At the r2SCAN+rVV10 level, FrCuHfSe<sub>3</sub> (P2<sub>1</sub>/m) shows a mean Bader basin volume (Fr) of 40.5 Å³, a mean Bader basin volume (Cu) of 13.7 Å³, a mean Bader basin volume (Hf) of 13.2 Å³ and a mean Bader basin volume (Se) of 32.2 Å³.
At the r²SCAN level, Sr<sub>2</sub>Cu<sub>3</sub>SnGe<sub>4</sub> (P-4m2) shows a mean Bader basin volume (Sr) of 18.4 Å³, a mean Bader basin volume (Cu) of 16.4 Å³, a mean Bader basin volume (Sn) of 23.6 Å³ and a mean Bader basin volume (Ge) of 22.5 Å³.
At the r²SCAN level, BaSrMgNbO6 (F-43m) shows a mean Bader basin volume (Ba) of 21.1 Å³, a mean Bader basin volume (Sr) of 16.9 Å³, a mean Bader basin volume (Mg) of 4.5 Å³, a mean Bader basin volume (Nb) of 8.6 Å³ and a mean Bader basin volume (O) of 13.7 Å³.
According to r²SCAN, SrLa (P4/nmm) has a mean Bader basin volume (Sr) of 40.1 Å³ and a mean Bader basin volume (La) of 53.2 Å³.
According to r²SCAN, La2MgO2Se2 (P-4m2) has a mean Bader basin volume (La) of 19.9 Å³, a mean Bader basin volume (Mg) of 6.9 Å³, a mean Bader basin volume (O) of 13.2 Å³ and a mean Bader basin volume (Se) of 39.9 Å³.
At the r2SCAN+rVV10 level, La2Te3 (R-3c) shows a mean Bader basin volume (La) of 24.3 Å³ and a mean Bader basin volume (Te) of 51.8 Å³.
At the r²SCAN level, BaPdO<sub>3</sub> (P6<sub>3</sub>cm) shows a mean Bader basin volume (Ba) of 23.7 Å³, a mean Bader basin volume (Pd) of 11.0 Å³ and a mean Bader basin volume (O) of 13.5 Å³.
According to r²SCAN, Mg5IrAg4 (P4/mmm) has a mean Bader basin volume (Mg) of 5.9 Å³, a mean Bader basin volume (Ir) of 28.9 Å³ and a mean Bader basin volume (Ag) of 28.6 Å³.
According to r²SCAN, LaY2Ni (Pnma) has a mean Bader basin volume (La) of 30.1 Å³, a mean Bader basin volume (Y) of 25.7 Å³ and a mean Bader basin volume (Ni) of 31.0 Å³.
At the r²SCAN level, LiSn2SeS3 (R-3m) shows a mean Bader basin volume (Li) of 3.8 Å³, a mean Bader basin volume (Sn) of 16.8 Å³, a mean Bader basin volume (Se) of 35.1 Å³ and a mean Bader basin volume (S) of 30.4 Å³.
According to r²SCAN, V<sub>5</sub>Rh<sub>6</sub>Si (Immm) has a mean Bader basin volume (V) of 9.9 Å³, a mean Bader basin volume (Rh) of 16.9 Å³ and a mean Bader basin volume (Si) of 10.1 Å³.
According to r²SCAN, MnFe<sub>2</sub>Zn<sub>6</sub> (C2/m) has a mean Bader basin volume (Mn) of 12.2 Å³, a mean Bader basin volume (Fe) of 12.9 Å³ and a mean Bader basin volume (Zn) of 13.8 Å³.